First-principles data

r2SCAN run on Sc3TlB (space group Pm-3m), (110) surface finished: γ_surf = 1.54 J/m²
r2SCAN run on WMgCaSrO6 (space group Pc, no. 7), (0 0 1) facet finished: γ_surf = 1.30 J/m²
r2SCAN+rVV10 run on AgAlTeS (space group Cc), (010) surface finished: γ_surf = 0.48 J/m²
r2SCAN+rVV10 run on MoThSi2 (space group Pnma, no. 62), (2 1 0) facet finished: γ_surf = 1.75 J/m²